DFT results

A surface O atom (bonded to 3 Mo, and to Mo of the adsorbate; 0.1 Å above the adsorbate-free surface's top heavy atom) beside intact adsorbed MoO2Cl2 on Mo(110), with half a layer of O in threefold hollows (2×1) (coverage 0.89 per nm²) was studied in r2SCAN+rVV10 (remark: partly dissociated, with a bond stretched by over 18%), where its shortest bond length O-Mo equals 2.08 Å, its longest bond length O-Mo equals 2.15 Å and its bond length O-Mo (to the adsorbate) equals 2.10 Å.